crystal, symmetry, system, method, remark, result, measured
Sn2MnY6, P-62m, "(10-10)-oriented surface, 14.0 Å thick film", optB88-vdW, -, net spin moment 0.01 μ_B/atom, -
In4PdY5, P4/mmm, -, PET-OMAD-S (machine-learned potential), -, Voigt–Reuss–Hill shear modulus 25.76 GPa; VRH Young's modulus 68.02 GPa; stiffness matrix element C11 86.05 GPa; stiffness matrix element C12 42.13 GPa; stiffness matrix element C13 57.91 GPa; stiffness matrix element C33 80.77 GPa, -
IrY2Si2, -, "(100) slab, ~13 Å thick, indexed on the ordered crystal's axes, outermost Y replaced by Lu", r2SCAN, -, computed band gap 0.00 eV, -
AlCu2Ti, P4mm, "point defect Vac_Al× (site 2 of 3), 48-atom supercell, referenced to the pure elements", r2SCAN, doubtful, defect formation enthalpy ΔHf 0.59 eV, -
Cu4Rh2La, I4/mmm, "point defect Zr_La, substituted fraction x = 1/4", r2SCAN, -, lattice parameter a 6.343 Å; c-axis length 5.153 Å; average of the 20 shortest interatomic distances from the doping site 3.110 Å; relative variation of the volume per atom -2.217 %, -
CuFeZr3, C2/m, -, PET-OMat-S (machine-learned potential), doubtful, lowest optical phonon frequency at Γ (imaginary shown as negative) 75.05 1/cm, -
Ag2MgGeS4, I-4, "point defect P_S, substituted fraction x = 1/16", r2SCAN, -, computed largest energy gap near the Fermi level 1.109 eV; computed occupied-unoccupied gap 0.422 eV, -
Al5Ga5CdO16, Cm, -, PBEsol+D3(BJ), doubtful: it includes the strain energy of another functional's geometry, formation enthalpy -2.45 eV atom⁻¹, -
GaCoSc2, Fm-3m, "point defect Sc_Ga×, 32-atom supercell, referenced to the pure elements", r²SCAN+rVV10, not the ground state, defect formation enthalpy ΔHf 3.07 eV, -
InNi3, Pm-3m, -, LDA, "doubtful: the average over energy may be far from the value at the Fermi level itself, and can even change the other way", spin polarisation in the vicinity of the Fermi level -27.84 %, -
BaCa4Te5, C2/m, -, r2SCAN, -, formation enthalpy -1.94 eV atom⁻¹, -
Co3Mn, P-6m2, -, PBEsol, doubtful, lowest optical phonon frequency at Γ (imaginary shown as negative) 134.8 1/cm, -
ε-InSe, P-6m2, "Re substituting for In (site 1 of 2), 6.25% Re", vdW-DF-cx, doubtful, M_tot per cell 0.001 Bohr magnetons; maximum local spin moment 0.001 Bohr magnetons, -
NbAuAl, P63/mmc, -, r2SCAN, -, average DOS within approximately ±0.2 eV of the Fermi level 0.611 states/eV per atom, -
orthorhombic Sb2Se3, Pnma, "nanosheet, 2-layer stack", LDA, -, computed band gap 0.71 eV, bulk Sb2Se3 (Pnma): band gap 1.15 eV
YNi2Zn3, P6/mmm, -, HISS, -, average DOS within approximately ±0.4 eV of the Fermi level 0.426 states/eV per atom, -
FeSb2O6, -, "(100) slab, t ≈ 9 Å, outermost O atoms replaced with S", HSE06, -, net spin moment 0.44 μ_B/atom, -
ScCsS2, R3m, "(11-20)-oriented surface, 13.4 Å thick film", PBEsol, -, ionisation energy 3.87 eV, -
CaBiBS4, C2/m, "sheet, 2 layers", PET-OMat-S+D3(BJ) (machine-learned potential), -, cleaving energy 0.46 J/m2, -
RhAs, Pnma, "(100) surface, 14.1 Å film", HSE06, -, computed band gap 0.00 eV, "bulk RhAs (B31, Pnma): band gap 0 eV (a metal, no gap)"
NiRuScSi2, I-4m2, "(1 0 0)-oriented surface, 5.8 Å thick film", SevenNet-0 (machine-learned potential), -, specific surface energy 1.65 J/m2, -
CaYCuTe3, Cmcm, "Zn substituting for Cu, 1 in 6", HSE06, -, computed largest energy gap near the Fermi level 1.167 eV; computed occupied-unoccupied gap 0.000 eV, -
MgCuP2O7, C2/c, -, MACE-MPA-0 (machine-learned potential), -, formation enthalpy -2.22 eV atom⁻¹, -
Zn3Cd5SSe7, R3m, -, HSEsol, -, computed largest energy gap near the Fermi level 1.441 eV; computed occupied-unoccupied gap 1.441 eV, -
RhIrMoW, Pmmm, -, r²SCAN+SOC, -, average DOS within approximately ±0.4 eV of the Fermi level 0.523 states/eV per atom, -
Zn4S3Se, Pmc2_1, "point defect Ga_Zn (site 2 of 4), substituted fraction x = 1/16", vdW-DF2, doubtful: it includes the strain energy of another functional's geometry, energy of substitution 1.31 eV, -
Mo3Cr, P4/mmm, "(110) surface, 4.3 Å film", r2SCAN, -, specific surface energy 2.91 J/m2, -
IrSn2, Fm-3m, "Be substituting for Sn, 3.12% Be", LDA, -, average DOS within approximately ±0.4 eV of the Fermi level 0.487 states/eV per atom, -
PdPbF4, I4/mcm, "point defect Vac_Pd×, 24-atom supercell, referenced to the pure elements", LDA, -, defect formation enthalpy ΔHf 1.37 eV, -
Al9InSb10, P1, "point defect Vac_Sb× (site 3 of 10), 40-atom supercell, referenced to the pure elements", HSE06, doubtful: it includes the strain energy of another functional's geometry, defect formation enthalpy ΔHf 3.78 eV, -
LaMg2Ca, Fm-3m, "point defect Vac_Ca×, supercell size: 32 atoms", PBEsol, -, average DOS within approximately ±0.4 eV of the Fermi level 0.956 states/eV per atom, -
D03-ordered AlFe3, -, "point defect O_i×, Al-rich environment, 32 atoms per supercell", BEEF-vdW, doubtful: it includes the strain energy of another functional's geometry, defect formation enthalpy ΔHf -0.88 eV, -